Computed values

Task: estimate the HSE06 on r²SCAN geometries result for an O atom (bonded to 3 In; 3.42 Å from the defect) at an O vacancy holding two H (charge +2; as one H on metal and a hydroxyl; the missing O was bonded to 2 In and 1 Zn; nearest metals In at 2.0 Å, Zn at 2.5 Å, Zn at 2.8 Å, Zn at 3.7 Å and Ga at 4.0 Å) in low-density amorphous InGaZnO₄ (4.75 g/cm³) (remark: such values missed their lab check; a learned potential made the glass; includes a lasting rearrangement of the glass).
Answer: quadrupole coupling C_Q of ¹⁷O 5.86 MHz

Task: estimate the r²SCAN+rVV10 result for the band of the Si-N stretch of NH2 bonded to Hf and Si (mixed with the motion of the slab's own bonds; one mode per cell) at the reacting site after the step N-H* + Hf(NEtMe)4 → N-Hf(NEtMe)3* + HNEtMe on α-cristobalite SiO2(101) with 4.9 NH2 per nm² (1.6 nm² cell) (remark: such values missed their lab check in r2SCAN+rVV10; one of several forms of this termination; the product may have lower forms; less sure, as it couples to atoms that were held).
Answer: harmonic wavenumber 791 cm-1 and harmonic wavenumber with D in place of H 771 cm-1

Q: What does r²SCAN ΔSCF on r²SCAN+rVV10 geometries give for an I atom (bonded to Hf, and to Hf of the surface; one of 3 alike) of intact adsorbed HfI4 on (-111)-oriented monoclinic HfO₂ after surface hydroxylation (2.3 × 10¹⁴ terminal and 2.3 × 10¹⁴ bridging OH groups/cm²) (coverage = 0.76/nm2) (remark: its lab check passed, but had no case like this; at best metastable, as a reacted form is lower; a bond of the surface opens)?
A: The core-level I 3d5/2 binding energy (from the vacuum level of the adsorbate-free surface, calibrated to one measured line) is 624.72 eV.